DFT results

PBE+D3(BJ) run on NbWS4 [P-6m2] finished: lowest optical phonon frequency at Γ (imaginary shown as negative) = 28.11 cm⁻¹